Calculated properties

Within r2SCAN meta-GGA, an O atom (bonded to 2 In and 1 Ga; 3.75 Å from the defect) at interstitial H (charge -1; as a hydroxyl; nearest metals Ga at 2.5 Å, In at 2.8 Å, Zn at 3.1 Å, Ga at 3.2 Å and Zn at 5.4 Å) in low-density non-crystalline InGaZnO4 (mass density 5.24 g/cm³) (remark: not checked against measurements; a learned potential made the glass; it may ionize in a larger cell; metals trap two of the electrons, and in HSE06 such forms are almost never as stable as charge +1; includes a lasting rearrangement of the glass; without the cell's charged background, about 0.2 eV higher per unit of positive charge; with the core hole its sign may differ) is found to have an O 1s BE shift (initial state only) vs. mean O BE of the defect-free film of 0.28 eV and a ΔEB(O 1s, initial state) with respect to the same site in the defect-free cell of 0.16 eV.